Simulation summary

formula & symmetry & method & NaCaInF$_6$–LiCaInF$_6$ mixing energy (P3 endmembers as reference) [meV atom⁻¹] \\
\hline
NaLiCa$_2$In$_2$F$_{12}$ & P3 & r2SCAN meta-GGA & 2.665 \\